First-principles data

Within r²SCAN+rVV10//rev-vdW-DF2, AlCl/Ru(0001) (1.02 nm² cell) (remark: not checked against measurements; at best metastable in rev-vdW-DF2) is found to have a mean adsorption energy per adsorbate (negative if bound) (11.8 per nm²) of -3.47 eV.